{"formula": "ZrTaSnS6", "sg": "P3m1, #156", "case": "P = 2 GPa", "xc": "HISS", "density of states within about 0.2 eV of the Fermi level [states/eV per atom]": 0.220}
{"formula": "VW", "sg": "Fd-3m", "case": "+1.5% biaxial strain in the (111) plane", "xc": "PBEsol+DMFT", "largest lasting moment of a d shell in the paramagnet [μB]": 0.234, "largest instantaneous moment of a d shell [μB]": 1.855, "mass enhancement of the quasiparticles": 1.200}
{"formula": "RbKPdCl4", "sg": "Pmmm, #47", "xc": "DFT-PBEsol", "remark": "doubtful", "hole mass (harmonic mean over directions) [m_e]": 4.306}
{"formula": "NbCdI4", "sg": "C2/m, #12", "xc": "r2SCAN+D3(BJ)", "lattice constant a [Å]": 14.98, "lattice constant b [Å]": 3.893, "lattice constant c [Å]": 7.759, "density [g/cm³]": 5.844, "mean distance to the nearest neighbour [Å]": 2.859, "β of the conventional cell [°]": 116.5}
{"formula": "Cs2RuClBr5", "sg": "I4mm", "xc": "OFR2", "formation energy [eV per atom]": -1.3}
{"formula": "MgSbTe2Br", "sg": "C2/m, #12", "xc": "PET-OMat-S (machine-learned potential)", "bulk modulus [GPa]": 17}
{"formula": "Mg6ZnO7", "sg": "I4/mmm, #139", "xc": "DFT (r2SCAN)", "mean electron effective mass [electron masses]": 0.45}
{"formula": "KScTeSe", "sg": "P1", "xc": "TM", "formation energy [eV per atom]": -1.5}